[PBEsol on r2SCAN+rVV10 geometries] free-standing brookite TiO2 nanosheet with (001) faces and 6 cation layers, Miller indices referred to a 9.2 × 5.4 × 5.1 Å cell, clean surface (remark: not checked against measurements; these methods wrongly put other TiO2 phases below rutile): formation energy from the bulk rutile polymorph (P42/mnm) = 226.2 meV per cation, bulk transformation energy from rutile (P42/mnm) to the polymorph from which the slab was cut = -41.9 meV per cation